First-principles data

compound, symmetry, system, theory, real part of the refractive index at 450 nm (provided the direct gap exceeds the photon energy), double refraction at 450 nm (if that is longer than the direct-gap wavelength)
LuMgScSe4, Imma, "gap: G0W0, wavelength: 450, thickness: 500", "r2SCAN with independent particles and G0W0's gap, at 450 nm", 2.58, 0.043